Simulation summary

Calculations on SnMgGe₂N₄ (Cm) (at 5 GPa) with r2SCAN yield a directionally averaged hole effective mass (harmonic mean) of 0.809 m_0.
Calculations on FeNi (R3̄m) (+1.5% biaxial strain in the (0001) plane) with PBE yield an electronic density of states near the Fermi level (within about 0.2 eV) of 0.986 states/eV per atom, an average electron speed at the Fermi level of 3.274 10⁵ m/s, a DOS spin polarization near EF of -66.15 %, a maximum local spin moment of 2.611 μB and a ⟨σ∥⟩ (tension positive) of 5.064 GPa. As measured, unstrained Fe0.5Ni0.5 (alloy, Fm-3m) has an ordered moment of 2.54 μB (single crystal, for Fe, 300 K, disordered, neutron scattering).